Calculated properties

| compound | symmetry | case | method | remark | volume per atom [Å³/atom] |
|---|---|---|---|---|---|
| SnSi3O8 | Immm | -2.25% uniaxial strain along [100] | r2SCAN | - | 8.8 |
| Cu2ZnSi2 | C2/m | - | LDA | - | 14.1 |
| Mo3Si4C7 | R3m | at 5 GPa | r2SCAN | - | 11.1 |
| PbCd₂SnSe₄ | No. 47 | - | mBEEF | - | 25.8 |
| Ba₂TiSnS₆ | No. 99 | -0.8% (001) biaxial strain | r2SCAN | - | 25.8 |
| VFe₃ | No. 221 | - | r2SCAN | doubtful | 12.0 |
| Ir₃Si | No. 140 | +1.5% (001) biaxial strain | PET-OMAD-S (machine-learned potential) | - | 13.8 |
| In₃AsS₃ | No. 8 | - | PBEsol | - | 27.3 |